Computed values

PET-MAD-S 1.6 (machine-learned potential) run on cubic Ca6Sn2NF (Fm-3m) finished: volume per atom = 23.5 Å^3/atom
PBEsol run on rhombohedral La3Cu4Al3In (R3m) finished: volume per atom = 20.5 Å^3/atom
r2SCAN run on tetragonal IrRh3Co4Al8 (P4/mmm) (remark: doubtful) finished: volume per atom = 12.4 Å^3/atom
MACE-MPA-0 (machine-learned potential) run on GaBiS2 (P-1) finished: volume per atom = 23.3 Å^3/atom